DFT results

With DFT-r2SCAN, we obtain for hexagonal InN (P63mc) in which Te substitutes for 1.39% of the N (dopant concentration 4.5×10²⁰ cm⁻³) (neutral dopants in a periodic supercell, undoped r2SCAN lattice parameters, without SOC) (remark: not checked against measurements) a penetration of the Fermi level into the conduction band of the impurity-free host with as many electrons in a uniform positive background of 1.255 eV.

Calculations on a hydroxyl's O at interstitial H (charge +1) in amorphous Ga-Zn mixed oxide with a molar Ga-to-Zn ratio of 1:2 with HSE06 ΔSCF on r2SCAN geometries (remark: a learned potential made the glass; without the cell's charged background, about 0.2 eV higher per unit of positive charge; most sites include a lasting rearrangement of the glass) yield an O 1s XPS binding-energy shift from the element's average in the defect-free film (mean over the 9 sites 3-fold coordinated by Zn) of 1.47 eV.

With r2SCAN+rVV10 on rescaled r2SCAN geometries, we obtain for a P_i center in titanium (P63/mmc) (PH3 and H2 partial pressures of 1 bar each, compound formation neglected) (remark: not checked against measurements; beyond the dilute limit, so only a formal value) a log₁₀ c_eq (dissolved P atoms per host atom, T = 100 °C) of 18.8, a log₁₀ c_eq (dissolved P atoms per host atom, T = 400 °C) of 10.6 and a log₁₀ c_eq (dissolved P atoms per host atom, T = 800 °C) of 7.0.

Calculations on the NiSi(010) surface step SiCl2N(CH3)2(ad) → SiClN(CH3)2(ad) + Cl(ad) (Ni/Si-terminated, cell edges b < a < c) with harmonic transition-state theory on r2SCAN+rVV10//rev-vdW-DF2 (remark: the same calculation in rev-vdW-DF2 missed its lab check on barriers; the barrier may be too low, as DFT didn't follow the whole path) yield a base-10 logarithm of the forward reaction rate constant in s⁻¹ at 200 °C of 9.7, a base-10 logarithm of the forward reaction rate constant in s⁻¹ at 300 °C of 10.2, a base-10 logarithm of the forward reaction rate constant in s⁻¹ at 400 °C of 10.5 and a log10(k_rev/s⁻¹) at 300 °C, per site at unit coverages of 1.5.

With r2SCAN+rVV10, we obtain for ZrCl4 adsorbed on bare IrO2(110) (coverage 0.83 per nm², intact) (remark: partly dissociated, with a bond stretched by over 18%; the thin slab distorts; at best metastable, as a reacted form is lower in r2SCAN+rVV10) an E_def,surf of 0.70 eV, an E_def(adsorbate) of 4.03 eV, a ΔE_int of the deformed adsorbate and slab of -9.36 eV, a nonlocal vdW term of the adsorption energy of -0.71 eV, a zero-point energy change upon adsorption (ΔZPE) of 0.04 eV and a maximum harmonic frequency of the adsorbate of 388 cm^-1.

With DFT-r2SCAN, we obtain for phosphorus-doped β-Ga2O3 (C2/m) at a doping level of 6.3×10²⁰ cm⁻³ (1.67% of the gallium sites) (neutral charge state, periodic dopant images, 4 O nearest neighbours, cell held at the pristine r2SCAN lattice, point symmetry m (Cs)) (remark: the same calculation in HSE06 missed its lab check) a spin-orbit-induced relative change in m*_opt of the undoped host at equivalent rigid-band electron doping of 0.0 %.

Calculations on (111) cleavage with Mo replacing Rh atoms at the fracture plane in rhodium (Fm-3m) (Γ_Mo = 4.0 nm⁻² (1 per 4 primitive 2D cells), cell charge q = 0, cleaved between atomic planes spaced by 2.19 Å) with r2SCAN+rVV10 on r2SCAN geometries (remark: not checked against measurements; r2SCAN probably overstates the clean faces' magnetism) yield a W_sep(with Mo) − W_sep(pure) per Mo atom for rigid cleavage of 0.56 eV, a maximum traction under rigid separation (estimated at the r2SCAN peak-traction opening) of 38.7 GPa and a relative shift of the maximum traction from the pure-crystal value, estimated at the opening of maximum traction in r2SCAN of 4.4 %.

Calculations on a shorted MIM structure with TiC(001) plates and a (001)-oriented P4mm PbZr0.5Ti0.5O3 insulator (16 cation planes thick, ending in (Zr,Ti)O2 below and PbO above, ordered alloy, rock-salt TiC strained to fit the film, abrupt single-domain model, polarized toward the top interface) with PBEsol on r2SCAN+rVV10 geometries (remark: the same calculation in HSE06 missed its lab check; the electrode is strained by up to 7.7%; carriers spilled into the film in r2SCAN+rVV10, so barriers and fields reflect a pinned band edge, not the interface) yield an electron injection barrier at the electrode from which the polarization points away of 0.78 eV, an electron Schottky barrier height with polarization pointing toward the interface of -0.20 eV, a p-type SBH (polarization away from the interface) of 1.63 eV and a Schottky barrier for holes Φ_Bp (P toward the contact) of 2.61 eV.

Calculations on a free-standing (011) slab of monoclinic (P21/c) Hf0.5Zr0.5O2 with 8 cation layers (Hf planes alternating with Zr planes, HCl coverage: 1 per 38 Å² cell on each face) with r2SCAN+rVV10 (remark: not checked against measurements; sensitive to the arrangement of H) yield a deviation of the cation interplanar spacing d_7,8 from its bulk value (planes indexed from the higher-vacuum-level surface) of -8.1 %.

With LAK, we obtain for Ti at Hf's lattice site in an m-HfO2(010) stack between TiN(001) electrodes, excess O 7.5 nm⁻² (in monoclinic HfO2, 10.7 Å from the outermost electrode layer at interface 2, site with 7 O nearest neighbours, areal density 9.4×10¹³ cm⁻²) (remark: one site in one model) a defect charge state q at the Fermi level of the electrode of 0.00 e, an electrons donated by the defect to the electrode (Bader) of -0.01 and a net atomic charge of Ti from Bader analysis of 2.40 e.

With RPBE//r2SCAN+rVV10, we obtain for the etch step *Ti + *OH + HF(g) → *Ti-F + H2O(g) (HF turning OH into H2O) on anatase TiO2(001) hydroxylated to 4.7 terminal OH per nm² (1.28 nm² surface cell) (remark: not checked against measurements) an adsorption energy of the reactant in the initial state, negative when bound of -0.44 eV, a lowest reaction energy found among the sites, separated reactants to separated products of -0.53 eV and a reaction energy from the separated reactants to the adsorbed products, before desorption of 0.24 eV.

With PW6B95-D3(BJ)//ωB97X-D3(BJ), we obtain for the homogeneous gas-phase protolytic reaction between AlH(CH3)F and HF producing AlHF2 and CH4 a H(products) − H(reactants) at 298 K of -183.8 kJ/mol.

Calculations on a F_O-V_O pair in zirconium silicate (I41/amd) (charge 0, spin 1/2, about Cs symmetry, nucleus: O with 1 Si at 1.68 Å and 2 Zr at 2.13 to 2.27 Å, 1.68 Å from the atom with the most spin, mean of 2 alike) with DFT-HSE06 (remark: this charge is never the stable one) yield a ¹⁷O A-tensor eigenvalue of smallest magnitude of 0.07 MHz, a principal component of A(¹⁷O) with the second-largest magnitude of 0.85 MHz, a ¹⁷O HFC principal value A_ii (greatest in magnitude) of -7.77 MHz and an A_iso^core(¹⁷O) of 1.57 MHz.

Calculations on the aqueous cleavage of the Si-C bond of SiF3-CH2OH (a cluster model of a low-k film, as made or after a plasma) by OH⁻ (3 further explicit waters, etchant at 1 mol/L, associative path) with PBE0-D3(BJ)/SMD//B3LYP-D4 (remark: this method missed its lab check) yield a Gibbs free energy of association of the separated reactants into the reactant complex at 25 °C of 4.2 kJ/mol, a relative Gibbs energy of TS1 (Si-O bond forming and H transfer, 25 °C, separated reactants taken as zero) of 16.1 kJ/mol, a Gibbs free energy of the intermediate (adduct) relative to the separated reactants at 25 °C of -67.2 kJ/mol, a relative free energy of the second TS (reference: separated reactants), Si–O bond forming and Si–C bond breaking with transfer of H, 25 °C of 68.7 kJ/mol and a free energy of the product complex with respect to the isolated reactants at 25 °C of -168.8 kJ/mol.

With RPBE//rev-vdW-DF2, we obtain for the surface reaction AlH(CH3)* → AlH* + CH3* on θ-phase CuAl2(101) (Al/Cu termination) (remark: this method puts whole depositions too far uphill) a reaction energy with each species adsorbed separately of 0.25 eV.

Calculations on H atom transfer from adsorbed CH2CCHCC to the Al-terminated NiAl(100) surface, leaving CHCCHCC* with r2SCAN+rVV10//rev-vdW-DF2 (remark: the same calculation in rev-vdW-DF2 missed its lab check) yield an intrinsic activation energy of the surface step, from the adsorbed reactant of 1.00 eV.